DFT results

## ScCp3 adsorbed on hydroxylated α-Al2O3(0001), with 15.3 bridging OH per nm², non-dissociative adsorption, θ = 0.73 nm⁻²
r²SCAN+rVV10 results
surface deformation energy: 0.03 eV
adsorbate deformation energy: 0.04 eV
E_int between the deformed adsorbate and surface: -0.93 eV
ΔEc,nl on adsorption (nonlocal dispersion term): -0.57 eV